Simulation summary

Compound	Symmetry	Method	Result
Zr₆FePt₂	Amm2, #38	r2SCAN	E_form -0.51 eV atom⁻¹
Sr2P2Se6	P21/c	r2SCAN+rVV10	elastic modulus c46 -2.9 GPa